DFT results

C$_{32}$H$_{34}$N$_{2}$O$_{2}$S$_{2}$ in P-1, under 3 GPa pressure
functional: r2SCAN+D3(BJ)
distance from N to its farthest first-shell neighbor: 1.441 Å
relative volume change: -13.81 %

Cd$_{3}$O$_{8}$Pb$_{5}$ in Cm
functional: MACE-MPA-0 (machine-learned potential)
lowest zone-center optical phonon frequency (negative if imaginary): -38.36 cm-1